Computed values

Q: What does DFT (PBEsol) give for a Ga dopant on a Sn site in CaNi₄Sn₂ (I4/mcm) (substituted fraction x = 1/8)?
A: The density of states within about 0.4 eV of the Fermi energy is 0.689 states/eV per atom.

Task: estimate the SCAN result for TiMoAl6 (P4/mmm).
Answer: density of states within about 0.4 eV of the Fermi energy 0.286 states/eV per atom

Task: estimate the HSE06+D3(BJ) result for a Bi dopant on a Se site (next to 3 Mo) in NbMoS₃Se (Cm) (substituted fraction x = 1/6) (remark: doubtful: the cell isn't fully relaxed).
Answer: density of states within about 0.4 eV of the Fermi energy 0.215 states/eV per atom, degree of spin polarisation around EF 4.15 %, net spin magnetisation per cell 0.851 Bohr magnetons and largest atomic spin magnetic moment 0.317 Bohr magnetons

Task: estimate the SOGGA result for a W dopant on a Ti site (site 2 of 2) in Ti₃CrN₄ (Pmmm) (substituted fraction x = 1/12).
Answer: density of states within about 0.4 eV of the Fermi energy 0.479 states/eV per atom, degree of spin polarisation around EF 13.20 % and largest atomic spin magnetic moment 2.334 Bohr magnetons